First-principles data

V₁₂Pt₃As (space group Pmmm, #47) by HSE06 (remark: doubtful: the average over energy may be far from the value at the Fermi level itself, and can even change the other way) → density of states within about 0.4 eV of the Fermi level 0.649 states/eV per atom
Nb₄Cu₃ (space group Cmmm, #65), Fe-for-Cu substitution, 1 of 12 replaced by vdW-DF3-opt2 → density of states within about 0.4 eV of the Fermi level 0.937 states/eV per atom
TaRuNi₄ (space group F4̄3m, #216), neutral Ru-on-Ta antisite defect, periodic cell with 24 atoms by GAM → density of states within about 0.4 eV of the Fermi level 1.260 states/eV per atom, spin polarisation near the Fermi level -35.55 %, net spin moment of the cell 9.877 μB, largest spin moment on one atom 0.743 μB
L12 Fe₃Ge, Nb-for-Fe substitution, 1 of 24 replaced by PBEsol → density of states within about 0.4 eV of the Fermi level 0.961 states/eV per atom, spin polarisation near the Fermi level -40.19 %, net spin moment of the cell 48.18 μB, largest spin moment on one atom 2.300 μB
Hf₃NbAl₂C₂ (space group P3m1, #156), neutral Hf vacancy (site 3 of 3), periodic cell with 32 atoms by r2SCAN → mean outward shift of the defect site's first shell of neighbours 0.100 Å, largest shift of a host atom 0.106 Å
MnPtCu₂ (space group I4/mmm, #139), (100)-oriented surface, 3.7 Å thick by r²SCAN+rVV10 → work function 4.31 eV
TlAsSe3 (space group P21), (100) surface, 19.1 Å film by PBEsol → mean distance to the nearest neighbour 2.519 Å, distance between the film's outermost nuclei 18.06 Å, shortest distance between two atoms 2.319 Å
ScAsSe (space group Pnma, #62), (001)-oriented surface, 13.6 Å thick by HISS → calculated smallest direct gap 1.320 eV
Cu₄MnNiGe₂S₈ (space group Amm2, #38) by PBEsol → density 4.489 g/cm³, mean distance to the nearest neighbour 2.241 Å, lattice constant a 7.437 Å, lattice constant b 7.443 Å, lattice constant c 10.28 Å, mean distance from Mn to its 4 nearest neighbours 2.339 Å
InAu₂SbBi₂ (space group Cm, #8) by vdW-DF3-opt2 → density of states within about 0.4 eV of the Fermi level 0.401 states/eV per atom
MgCu₅ (space group C2/m, #12), (100)-oriented surface, 15.5 Å thick by WC → work function 4.22 eV
Y2Rh3Si (space group P63/mmc), (10-10) surface, 9.5 Å film by PBEsol → surface energy 1.86 J/m²
La₃Rh₂In₃ (space group P31m, #157), neutral In self-interstitial, supercell size: 24 atoms, reference: pure elements by optB86b-vdW (remark: doubtful: it includes the strain energy of another functional's geometry) → defect formation energy -0.43 eV
NiC₂N₂S₂ (space group C2/m, #12) by PBEsol+SOC → net moment 0.29 μB per atom
TiVO4 (space group P21/m), (001) surface, 17.9 Å film by HISS → largest spin moment on one atom 0.802 μB
TiSn₄S₅Se₅ (space group Cm, #8), 2D sheet, 1-layer by PET-OMAD-S+D3(BJ) (machine-learned potential) → cleavage energy 0.57 J/m²
WRu₆Al₅ (space group Cmmm, #65), (010)-oriented surface, 6.3 Å thick by r2SCAN → work function 4.69 eV
CaLaCuTe₃ (space group P2₁/m, #11), (010)-oriented surface, 6.4 Å thick by LDA → electron affinity 4.00 eV
TiMoSi₂C₄ (space group P3m1, #156) by LDA → density of states within about 0.4 eV of the Fermi level 0.362 states/eV per atom
Ca₃La₄ (space group I4/mmm, #139), (101)-oriented surface, 11.1 Å thick by BLYP → work function 1.39 eV
Sr2NiZn3Ga4 (space group C222), Pb substituting for Ga (site 1 of 3), 1 in 12 by N12 (remark: doubtful: it includes the strain energy of another functional's geometry) → substitution energy 0.65 eV
TaAu5 (space group P4/mmm), neutral Au vacancy (site 2 of 3), 24-atom cell, Au-rich by PET-OMat-S (machine-learned potential) → defect formation energy 0.41 eV
Zr₃C, (112̄0) slab, t ≈ 8 Å, outermost Zr atoms replaced with Hf by HSE06 → density of states within about 0.2 eV of the Fermi level 0.786 states/eV per atom
Hf3Zn3N (space group Fd-3m), Nb substituting for Hf, 1 in 12 by r2SCAN → lattice constant a 11.92 Å, mean distance from the doped site to its 2 nearest neighbours 2.205 Å, change in volume per atom -0.509 %
TiTaMo₂ (space group Cmcm, #63), (001)-oriented surface, 6.7 Å thick by r2SCAN → mean distance to the nearest neighbour 2.725 Å, distance between the film's outermost nuclei 4.513 Å, shortest distance between two atoms 2.696 Å
Ag₂CuSnSe₄ (space group I4̄, #82), neutral Cu-on-Sn antisite defect, periodic cell with 32 atoms by PBEsol → density of states within about 0.4 eV of the Fermi level 0.567 states/eV per atom
CoNi3Cu2, (0001) film, about 12 Å thick, with Pt for the outermost Ni by PBEsol → work function 5.58 eV
CoIrF₆ (space group R3̄, #148), Fe-for-Co substitution, 1 of 4 replaced by HSE06 (remark: doubtful: it includes the strain energy of another functional's geometry) → substitution energy -0.54 eV
In₂AlP₃ (space group Cmc2₁, #36), (010)-oriented surface, 10.5 Å thick by HSE06 → electron affinity 3.61 eV
TiNi₄Cu₃ (space group Fmmm, #69) by r2SCAN → lattice constant a 5.170 Å, lattice constant b 5.173 Å, lattice constant c 13.55 Å
SrPdP (space group P6̄m2, #187), (112̄0)-oriented surface, 8.2 Å thick by BLYP → work function 2.79 eV
Al2PSb (space group Pmn21) by PET-OMAD-S (machine-learned potential) → energy of formation -0.29 eV per atom